DFT results

compound & symmetry & case & theory & remark & substitutional energy [eV] \\
\hline
Ge5 Sn3 & P3m1, no. 156 & point defect In$_{\mathrm{Sn}}$ (site 1 of 3), 1 in 12 & PET-OMAD-S+D3(BJ) (machine-learned potential) & - & 0.45 \\
Al1 In1 N2 & R3m, no. 160 & point defect Se$_{\mathrm{N}}$ (next to 1 Al and 3 In), 1 in 14 & DFT (LDA) & doubtful: it includes the strain energy of another functional's geometry & 3.32 \\
Al4 C5 Hf2 & C2/m, no. 12 & point defect Mo$_{\mathrm{Hf}}$, 1 in 6 & vdW-DF-cx & doubtful: it includes the strain energy of another functional's geometry & 2.40 \\
Mg3Cu2As2Te & P4/mmm & Bi substituting for Te, 1 in 4 & DFT-PBE & doubtful: it includes the strain energy of another functional's geometry & 1.56 \\
As1 Ga4 P2 Sb1 & R3m, no. 160 & point defect Se$_{\mathrm{As}}$, 1 in 4 & DFT-PBEsol & doubtful & 0.23 \\
Al3 As2 Ga1 P1 Sb1 & Pm, no. 6 & point defect Cd$_{\mathrm{Ga}}$, 1 in 4 & DFT-PBEsol & - & 0.91 \\
permingeatite (Cu$_3$SbSe$_4$) & - & point defect Si$_{\mathrm{Sb}}$, 1 in 4 & PET-MAD-S 1.6 (machine-learned potential) & - & -1.11 \\
byströmite (magnesium antimonate) & - & point defect N$_{\mathrm{O}}$ (site 1 of 2), 1 in 24 & r²SCAN+D3(BJ)-ATM & - & 4.65 \\
Ge1 Si3 & C2/m, no. 12 & point defect Al$_{\mathrm{Ge}}$, 1 in 8 & DFT-PBE & doubtful: it includes the strain energy of another functional's geometry & 0.72 \\
hexagonal moly disilicide & - & point defect Nb$_{\mathrm{Mo}}$, 1 in 9 & DFT-PBE & doubtful: it includes the strain energy of another functional's geometry & -0.23 \\
S3 Te1 Zn4 & P$\bar{4}$3m, no. 215 & point defect Sb$_{\mathrm{Te}}$, 1 in 4 & PET-OMat-S (machine-learned potential) & - & 1.72 \\
Hf2 S2 Se1 Te1 & P3m1, no. 156 & point defect Zr$_{\mathrm{Hf}}$ (6-fold site), 1 in 8 & r²SCAN+D3(BJ) & - & -0.05 \\
Cu3 Se2 & Cmm2, no. 35 & point defect I$_{\mathrm{Se}}$ (8-fold site), 1 in 12 & DFT (LDA) & doubtful: it includes the strain energy of another functional's geometry & 0.15 \\
Mo1 Nb1 S2 Se2 & P3m1, no. 156 & point defect Sb$_{\mathrm{Mo}}$, 1 in 4 & PBE+D3(BJ) & doubtful: the cell isn't fully relaxed & 4.14 \\
Hg2SSe & P3m1 & Br substituting for Se, 1 in 9 & DFT-PBEsol & - & -0.25 \\
hcp aluminium & P6$_3$/mmc, no. 194 & point defect Mg$_{\mathrm{Al}}$, 1 in 48 & SevenNet-0 (machine-learned potential) & - & 0.11 \\
SiC & I-4m2 & N substituting for C, under +1% of biaxial strain in the (001) plane, 1 in 16 & SevenNet-0 (machine-learned potential) & - & -1.51 \\
Mg1 S1 Se1 Zn1 & P3m1, no. 156 & point defect Te$_{\mathrm{Se}}$, 1 in 9 & MACE-MPA-0+D3(BJ) (machine-learned potential) & - & 0.81 \\
Hf1 S1 Se3 Sn1 & P3m1, no. 156 & point defect Te$_{\mathrm{S}}$, 1 in 4 & r²SCAN+D3(BJ) & - & 0.77 \\
aluminium arsenide & - & point defect Te$_{\mathrm{As}}$, 1 in 16 & DFT (LDA) & doubtful: it includes the strain energy of another functional's geometry & 1.25 \\
Al5 As6 Ga1 & P3m1, no. 156 & point defect In$_{\mathrm{Ga}}$, 1 in 4 & DFT (LDA) & doubtful: it includes the strain energy of another functional's geometry & 0.36 \\
Ga1 In1 Se3 & R32, no. 155 & point defect Si$_{\mathrm{Ga}}$, 1 in 6 & DFT-PBEsol & - & 0.87 \\
Li4AgCl5 & R-3m & Hg substituting for Li (site 2 of 2), 1 in 12 & PBE+D3 & doubtful: it includes the strain energy of another functional's geometry & 4.07 \\
Al1 Ga1 In2 O6 & P$\bar{6}$m2, no. 187 & point defect Zn$_{\mathrm{Ga}}$, 1 in 4 & MACE-MPA-0+D3(BJ) (machine-learned potential) & - & 2.00 \\